Simulation summary

Lu$_{2}$SbO$_{2}$ (#139) by WC -> electronic density of states near the Fermi level (within about 0.2 eV) 0.124 states/eV per atom
HfMnCoPt (#47) by PBEsol+DMFT -> max. long-lived d moment (PM state) 3.183 μ_B, largest instantaneous d-electron local moment 3.411 μ_B
SrPd$_{2}$Si$_{2}$ (#129) by PBEsol+U -> electronic density of states near the Fermi level (within about 0.2 eV) 0.457 states/eV per atom
Ba$_{5}$SnS$_{6}$ (#12), (100) in-plane biaxial strain of -3% by PET-OMat-S (machine-learned potential) -> V/N 31.2 A^3/atom